Q: What does r2SCAN+rVV10 give for an YAg(110) [Pm-3m]/HfS2(0001) [P-3m1] stack?
A: The shortest interatomic distance across the interface is 2.63 angstrom and the interfacial dipole energy is -1.80 eV.

Task: estimate the r2SCAN+rVV10 result for an Al(111) [Fm-3m]/RbBr(100) [Fm-3m] stack.
Answer: shortest interatomic distance across the interface 3.36 angstrom and interfacial dipole energy 0.762 eV

Q: What does r2SCAN+rVV10 give for a CuAl(001) [C2/m]/TiPtSn(100) [F-43m] stack, coincidence cell 2?
A: The shortest interatomic distance across the interface is 2.45 angstrom and the interfacial dipole energy is 0.227 eV.

Task: estimate the r2SCAN+rVV10 result for an Ag(110) [Fm-3m]/CsAu(110) [Pm-3m] stack.
Answer: shortest interatomic distance across the interface 2.76 angstrom and interfacial dipole energy 1.56 eV

Q: What does r2SCAN+rVV10 give for a SrTa2O6(100) [Pnma]/SiO2(10-10) [P3221] stack?
A: The shortest interatomic distance across the interface is 1.62 angstrom.

Task: estimate the r2SCAN+rVV10 result for a WTe2(001) [Pmn21]/HgCdTe2(100) [P-4m2] [zincblende (110)] stack.
Answer: shortest interatomic distance across the interface 3.56 angstrom and interfacial dipole energy -0.109 eV

Task: estimate the r2SCAN+rVV10 result for a NbN(10-10) [P-6m2]/KNbO3(010) [Amm2] stack, coincidence cell 3.
Answer: shortest interatomic distance across the interface 1.91 angstrom and interfacial dipole energy 1.46 eV

Task: estimate the r2SCAN+rVV10 result for P6/mmm YGa2(10-11) on Fd-3m MgAl2O4(110).
Answer: shortest interatomic distance across the interface 2.06 angstrom and interfacial dipole energy 0.263 eV